{"formula": "monoclinic ordered Sn0.5Ge0.5STe", "sg": "Pm, no. 6", "case": "at 6 GPa", "xc": "rVV10", "density of states N(E) averaged over approximately EF ± 0.2 eV [states/eV per atom]": 0.418}